Crystal	Symmetry	Case	Theory	Result
Ta2PtNiCu2Al2	P-4m2, #115	-	PBEsol	average volume per atom 14 Å3/atom
La4Zn2Mg	R-3m	-	r²SCAN	theoretical E_gap 0.0 eV
CdMgZn3O5	P1	+2.4% uniaxial strain along [010]	PBEsol	average volume per atom 13 Å3/atom
TbPt2Si2	I4/mmm	-	LDA	net magnetic moment μ 1.2 μB/atom
Be2SnPbAs4	I-4	at 1 GPa	PBEsol	average volume per atom 22 Å3/atom
AgGaSnSe4	Imma	-	r²SCAN	Debye temperature from elastic constants 204.9 K
VGe2	P6222, #180	-	PBEsol	spectral reflectance at 589 nm 50.20 %; real part of the complex refractive index at 589 nm 4.044; real part of the complex refractive index at 193 nm 1.290; extinction coefficient k at 193 nm 3.325
Cs2TiClBr5	I4mm, #107	-	vdW-DF-cx	average volume per atom 32 Å3/atom
Ba2RhAu	R3m, #160	-	PET-OMat-S (machine-learned potential)	c11 48.12 GPa; c12 26.04 GPa; c13 0.34 GPa; c33 -0.92 GPa; c44 -0.72 GPa
K2TaNbO6	Cm	+2% uniaxial strain along [001], other dimensions held	GW (G0W0 from r²SCAN)	theoretical lowest direct bandgap 4.178 eV
W2Ta2C3	C2/m, #12	-	PBEsol	density of electronic states g(E) within roughly 0.2 eV on either side of the Fermi level 0.334 states/eV per atom; Voigt–Reuss–Hill shear modulus 172.8 GPa; Hill-averaged Young's modulus 438.4 GPa; Voigt-Reuss-Hill Poisson ratio ν_VRH 0.269; longitudinal sound speed in the polycrystalline material 5.905 km s⁻¹; aggregate shear-wave velocity VS 3.320 km s⁻¹
BaPbAl4Se4Te4	C222, #21	-	vdW-DF-C09	average volume per atom 30 Å3/atom
LiCdBN2	I-4m2	-	HSE06	conduction-band effective mass 0.47 m₀
C2Cl4N3P	Cmcm	at 4 GPa	GW (G0W0 from HSE06)	theoretical E_gap 5.9 eV
AlIn5N5As	P-6m2	-	LDA	density of electronic states g(E) within roughly 0.4 eV on either side of the Fermi level 0.154 states/eV per atom
Hf2N2Se	P63/mmc, #194	+1.6% equibiaxial strain in (0001), other strain components zero	HSE06	theoretical E_gap 1.4 eV